DFT results

Within HISS, an interstitial O atom close to the interface between SiO₂ and 4H-SiC(112̄0) (7.4 Å into the 4H-SiC from interface 2, bonded to 1 C + 1 Si at charge 0, bonded to 4 Si at charge -2) (remark: one site in one model; one charge is only metastable; the same calculation in HSE06 missed its lab check) is found to have a position of the 0/-1 charge transition level relative to the valence-band maximum of 4H-SiC of 4.04 eV.
Within DFT (r2SCAN), an interstitial C atom close to the interface between Al₂O₃ and 4H-SiC(0001) (2.8 Å into the amorphous Al2O3 from interface 1, the Si face, (0001), of 4H-SiC against Al2O3, bonded to 1 Al + 2 O at charge +2, bonded to 2 Al + 1 H + 1 O at charge -2) (remark: one site in one model; a metastable level in HSE06; its depth differs with its charge; the same calculation in HSE06 missed its lab check) is found to have a position of the +2/+1 charge transition level relative to the valence-band maximum of 4H-SiC of 0.57 eV.